GGA-PBEsol gives FePdNi4 in F-43m a lowest q = 0 optical phonon frequency ν_opt (minus sign if imaginary) of 47.02 cm-1.
r²SCAN gives TaCo2Ni in P4/mmm (at the lattice parameters of TaRh2Ni) a lowest q = 0 optical phonon frequency ν_opt (minus sign if imaginary) of 117.8 cm-1.
GGA-PBEsol gives Ag2CuTaTe4 in P-42m (under an applied pressure of 3 GPa) a lowest q = 0 optical phonon frequency ν_opt (minus sign if imaginary) of 36.55 cm-1, a direction-averaged optical dielectric constant of 9.803 and a long-wavelength index of refraction (isotropic average) of 3.131.
r²SCAN predicts that Co4Pt5 in I4/mmm has a lowest q = 0 optical phonon frequency ν_opt (minus sign if imaginary) of 57.50 cm-1.